Calculated properties

PET-OMat-S (machine-learned potential) predicts that Mg2CdZn2Se5 (space group R3m) has a min. optical phonon freq. at Γ (imag. as negative) of 26.29 cm-1.
PET-OMat-S (machine-learned potential) predicts that NbW2Pd3 (space group P4/mmm) has an enthalpy of formation of -0.02 eV per atom.